compound; space group; observed; theory; result
CsGaH4; R3m; -; r2SCAN; "density 2.85 g/cm³; energy above competing phases 18 meV/atom; cohesive energy 2.40 eV/atom"
lithium metagermanate; P61; Li2GeO3 (Cmc21): density 3.5 g/cm³ (single crystal, 293 K, ultrasonic velocity); r2SCAN; "density 3.56 g/cm³; cohesive energy 4.71 eV/atom"
ordered K0.5Na0.5BO2; R32; -; PBEsol; density 2.41 g/cm³
LiNdSb2; P4/nmm; -; r²SCAN+rVV10; "density 6.45 g/cm³; energy above competing phases -24 meV/atom; states at Fermi level 0.25 per eV per atom"
ClF2GeLi; P21/m; -; r²SCAN+rVV10; "density 3.07 g/cm³; energy above competing phases 73 meV/atom; cohesive energy 3.96 eV/atom"
zinc(II) selenocyanate; Fdd2; -; r2SCAN; "density 2.21 g/cm³; energy above competing phases 383 meV/atom; cohesive energy 4.34 eV/atom"
Cr4K8N2O24U; P-1; -; r2SCAN; "density 3.12 g/cm³; energy above competing phases -18 meV/atom; cohesive energy 4.63 eV/atom"
ScTiRh5P2; P4/mmm; -; r2SCAN; "density 8.59 g/cm³; energy above competing phases 5 meV/atom; cohesive energy 5.76 eV/atom; states at Fermi level 0.45 per eV per atom"